Simulation summary

compound & symmetry & system & functional & remark & result \\
\hline
MnB & Cmcm & (001) surface, 4.4 Å film & DFT (LDA) & - & magnetic moment per atom 1.11 μ_B/atom \\
ZnAu$_2$At$_4$ & I$\bar{4}$2m & - & DFT-PBEsol & doubtful & VRH Poisson's ratio 0.333; transverse acoustic velocity v$_T$ in polycrystalline form 0.894 km s⁻¹; Debye temperature Θ$_D$ from the average sound velocity 90.25 K \\
Sn$_4$In$_2$PdSr$_2$ & I4/mmm & (101) surface, film thickness 5.7 Å & vdW-DF-C09 & doubtful: it includes the strain energy of another functional's geometry & surface formation energy 0.73 J m-2 \\
GaNi$_2$S$_3$ & Cc & (010) surface, film thickness 16.2 Å & DFT (r2SCAN) & - & mean nearest-neighbor separation 2.199 angstrom; geometric slab thickness excluding atomic radii 14.90 angstrom; minimum atomic pair distance r$_{min}$ 2.143 angstrom \\